We ran r2SCAN on Sr5VSb4 [P1, #1] and found that its enthalpy of formation is -1.1 eV/atom.
We ran r²SCAN+rVV10 on Cu2Ga2TaSe5 [Pm] and found that its enthalpy of formation is -0.5 eV/atom.
When CuZrO3 [P21, #4] is calculated with r2SCAN, the enthalpy of formation is -2.5 eV/atom.
When FeGaGe2 [P-3m1, #164] is calculated with r2SCAN, the enthalpy of formation is 0.0 eV/atom.
When Co2Zr2TaN5 [Cm] is calculated with r²SCAN+rVV10, the enthalpy of formation is -1.1 eV/atom.
We ran r²SCAN+rVV10 on InTaF8 [P321, #150] and found that its enthalpy of formation is -3.2 eV/atom.
When AgNbSiS4 [Pm] is calculated with r²SCAN+rVV10, the enthalpy of formation is -0.8 eV/atom.
When CaAlC2 [C2/m, #12] is calculated with r²SCAN+rVV10, the enthalpy of formation is -0.2 eV/atom.
When MgZn3S4 [C2, #5] is calculated with r2SCAN, the enthalpy of formation is -1.0 eV/atom.
When MnPo2 [Pa-3] is calculated with r²SCAN+rVV10, the enthalpy of formation is -0.2 eV/atom.
When MnTcF6 [Pmn21, #31] is calculated with r²SCAN+U, the enthalpy of formation is -2.7 eV/atom.
When Sr3SnO4 [Cmc21] is calculated with r2SCAN, the enthalpy of formation is -2.6 eV/atom.
We ran r2SCAN on Ti3NbO8 [P2/m] and found that its enthalpy of formation is -3.2 eV/atom.
We ran r²SCAN+rVV10 on Sc2SiTe5 [C2/m] and found that its enthalpy of formation is -0.9 eV/atom.
We ran r2SCAN on Cu2CrO5 [I41/a, #88] and found that its enthalpy of formation is -1.2 eV/atom.
When Bi2NiO5 [Pna21] is calculated with r²SCAN+U+rVV10, the enthalpy of formation is -1.2 eV/atom.
When PbTiO4 [P4/nbm, #125] is calculated with r²SCAN+rVV10, the enthalpy of formation is -2.0 eV/atom.
When Zr2WSe7 [Pm, #6] is calculated with r²SCAN+rVV10, the enthalpy of formation is -1.0 eV/atom.
When Hf4S5 [I4/mmm, #139] is calculated with r²SCAN+rVV10, the enthalpy of formation is -1.4 eV/atom.
We ran r²SCAN+rVV10 on RuPd3P5 [Cmc21, #36] and found that its enthalpy of formation is -0.4 eV/atom.
When Th2GeTe [R-3m, #166] is calculated with r²SCAN+rVV10, the enthalpy of formation is -1.2 eV/atom.
We ran r2SCAN on Li5N [C2/m, #12] (NSP calculation) and found that its enthalpy of formation is -0.2 eV/atom.
When RuOI2 [Immm] is calculated with r²SCAN+rVV10, the enthalpy of formation is -0.5 eV/atom.
We ran r²SCAN+rVV10 on Au2RuTe3 [C2/c, #15] (NSP calculation) and found that its enthalpy of formation is -0.2 eV/atom.
When Mo2SiO7 [P2, #3] is calculated with r²SCAN+rVV10, the enthalpy of formation is -2.4 eV/atom.
We ran r²SCAN+U on YCuO3 [Pnma] and found that its enthalpy of formation is -2.3 eV/atom.
When Sr2ZnO2(SO4) [P21] is calculated with r2SCAN, the enthalpy of formation is -2.4 eV/atom.
When Os2TaAl [P-3m1, #164] is calculated with r2SCAN, the enthalpy of formation is -0.6 eV/atom.
We ran r²SCAN+rVV10 on MgGa2TiO6 [P2/c] and found that its enthalpy of formation is -2.7 eV/atom.
When Co2F7 [C2/c, #15] is calculated with r²SCAN+U, the enthalpy of formation is -1.8 eV/atom.
We ran r2SCAN on Gd2MgO4 [P-3m1] and found that its enthalpy of formation is -3.4 eV/atom.
When Cd2AsSe4F [P-3m1, #164] is calculated with r²SCAN+rVV10, the enthalpy of formation is -0.5 eV/atom.